Simulation summary

rhombohedral CdAl4P4Te (R3m), uniaxially strained by +1% along [11-20]; SevenNet-0 (machine-learned potential); E_strained − E_unstrained: 0.541 meV per atom; applied uniaxial stress (σ > 0 for tension): 0.762 GPa
CsK3AuCl3 (Pm-3m), +1.5% biaxial strain in the (111) plane; DFT (PBEsol); E_strained − E_unstrained: 0.926 meV per atom; average in-plane stress (tensile positive): 0.278 GPa
rhombohedral CoPt2NiSi2 (R3m), biaxially strained by -0.75% in the (0001) plane; SevenNet-0 (machine-learned potential) (remark: doubtful: it relaxed to a cell whose proportions differ from the given one's by over 8%); E_strained − E_unstrained: 0.924 meV per atom; average in-plane stress (tensile positive): -1.292 GPa
BN (P-6m2), +1% uniaxial strain along [0001]; r²SCAN+rVV10; E_strained − E_unstrained: 0.100 meV per atom; applied uniaxial stress (σ > 0 for tension): 0.356 GPa
rhombohedral AgCNS (R3m), uniaxially strained by +1% along [1-100]; DFT (r2SCAN); E_strained − E_unstrained: 0.056 meV per atom; applied uniaxial stress (σ > 0 for tension): 0.080 GPa
zinc-blende GaAs (F-43m), +2.25% shear strain between [001] and [110]; GFN1-xTB (tight binding); E_strained − E_unstrained: 1.367 meV per atom; shear stress τ: 0.819 GPa
Pb3SnO6 (R-3), +2% uniaxial strain along [11-20], other dimensions held; DFT-LDA; E_strained − E_unstrained: 3.437 meV per atom; applied uniaxial stress (σ > 0 for tension): 3.897 GPa
monoclinic CdSnSiO5 (C2/c), uniaxially strained by -2.4% along [001]; r²SCAN+SOC; E_strained − E_unstrained: 4.203 meV per atom; applied uniaxial stress (σ > 0 for tension): -4.665 GPa
InSn (P4/mmm), +1% uniaxial strain along [100]; optPBE-vdW (remark: doubtful: the k-mesh, or the interpolation on it, may be too coarse); E_strained − E_unstrained: 0.595 meV per atom; applied uniaxial stress (σ > 0 for tension): 0.530 GPa
orthorhombic ordered Ba0.5Sr0.5O2 (Cmmm), biaxially strained by -1% in the (100) plane; DFT (PBEsol); E_strained − E_unstrained: 1.953 meV per atom; average in-plane stress (tensile positive): -1.831 GPa
trigonal Li2TiN2 (P-3m1), uniaxially strained by +1.2% along [1-100]; DFT (r2SCAN); E_strained − E_unstrained: 1.387 meV per atom; applied uniaxial stress (σ > 0 for tension): 4.206 GPa
half-Heusler TiPtGe, uniaxially strained by +1.5% along [110], zero transverse strain; DFT (PBEsol); E_strained − E_unstrained: 3.174 meV per atom; applied uniaxial stress (σ > 0 for tension): 3.884 GPa
trigonal MgZn5Te6 (P3m1), biaxially strained by -1.6% in the (10-10) plane; PET-OMat-S (machine-learned potential); E_strained − E_unstrained: 3.608 meV per atom; average in-plane stress (tensile positive): -1.221 GPa
HfZr4Se10 (P-3m1), +3% uniaxial strain along [11-20], other dimensions held; rVV10; E_strained − E_unstrained: 7.458 meV per atom; applied uniaxial stress (σ > 0 for tension): 2.973 GPa
Sr2ZrTiO6 (C2/m), -1.6% biaxial strain in the (001) plane; DFT (r2SCAN); E_strained − E_unstrained: 6.571 meV per atom; average in-plane stress (tensile positive): -5.177 GPa
hexagonal NiCu2Sn2 (P-6m2), +3.6% shear, axes [1-100] and [0001]; MACE-MPA-0 (machine-learned potential); E_strained − E_unstrained: 1.920 meV per atom; shear stress τ: 1.024 GPa
CaMn2P2 (P-3m1), +1.5% uniaxial strain along [0001]; SevenNet-l3i5 (machine-learned potential); E_strained − E_unstrained: 1.091 meV per atom; applied uniaxial stress (σ > 0 for tension): 1.352 GPa
3R-MoS2 (R3m), -1.6% biaxial strain in the (0001) plane; r²SCAN+D3(BJ); E_strained − E_unstrained: 8.872 meV per atom; average in-plane stress (tensile positive): -4.920 GPa
trigonal ordered MgSe0.5Te0.5 (P3m1), ε_biax = -1.5% in the (0001) plane, all other strains zero; DFT (PBEsol); E_strained − E_unstrained: 4.061 meV per atom; average in-plane stress (tensile positive): -1.491 GPa
trigonal PtSi4C4Sn (P3m1), biaxially strained by +1.5% in the (11-20) plane; PET-OMat-S (machine-learned potential); E_strained − E_unstrained: 6.464 meV per atom; average in-plane stress (tensile positive): 5.249 GPa
post-perovskite MgGeO3, biaxially strained by +1% in the (010) plane; DFT (PBEsol); E_strained − E_unstrained: 2.511 meV per atom; average in-plane stress (tensile positive): 4.301 GPa
delafossite CuAlO2 (R-3m), biaxially strained by +2% in the (10-10) plane; DFT (r2SCAN); E_strained − E_unstrained: 11.74 meV per atom; average in-plane stress (tensile positive): 9.146 GPa
B2AsN (P-4m2), +1% biaxial strain in the (001) plane; DFT-LDA; E_strained − E_unstrained: 2.505 meV per atom; average in-plane stress (tensile positive): 4.496 GPa
InNbO4 (Pnc2), -2.4% biaxial strain in the (001) plane; DFT (r2SCAN); E_strained − E_unstrained: 13.00 meV per atom; average in-plane stress (tensile positive): -7.127 GPa
rhombohedral NaBi2TaO6 (R3), ε_biax = +3% in the (10-10) plane, all other strains zero; AM05; E_strained − E_unstrained: 11.56 meV per atom; average in-plane stress (tensile positive): 3.871 GPa
tetragonal MnAg2AuS4 (I-42m), ε_biax = +1% in the (001) plane, all other strains zero; MACE-MPA-0 (machine-learned potential) (remark: doubtful: it relaxed to a cell whose proportions differ from the given one's by over 8%); E_strained − E_unstrained: 1.660 meV per atom; average in-plane stress (tensile positive): 1.170 GPa
monoclinic Ba2Cu3AgO4 (C2/m), uniaxially strained by -2% along [010]; PET-OMAD-S (machine-learned potential); E_strained − E_unstrained: 1.776 meV per atom; applied uniaxial stress (σ > 0 for tension): -1.772 GPa
orthorhombic ordered In0.25Al0.75N (Amm2), biaxially strained by +3% in the (001) plane; PET-OMAD-S (machine-learned potential); E_strained − E_unstrained: 13.41 meV per atom; average in-plane stress (tensile positive): 6.026 GPa
monoclinic Cs2Ac2SeS3 (Pm), uniaxially strained by -0.8% along [100]; PET-MAD-S 1.6 (machine-learned potential); E_strained − E_unstrained: 0.349 meV per atom; applied uniaxial stress (σ > 0 for tension): -0.385 GPa
C49-TiSi2, biaxially strained by +1% in the (100) plane; SevenNet-0 (machine-learned potential); E_strained − E_unstrained: 1.362 meV per atom; average in-plane stress (tensile positive): 1.471 GPa
chalcopyrite CdSnAs2 (I-42d), -1.5% biaxial strain in the (100) plane; SG4; E_strained − E_unstrained: 2.760 meV per atom; average in-plane stress (tensile positive): -1.012 GPa
Au (Fm-3m), +1.5% uniaxial strain along [111]; EAM (force field); E_strained − E_unstrained: 1.449 meV per atom; applied uniaxial stress (σ > 0 for tension): 1.829 GPa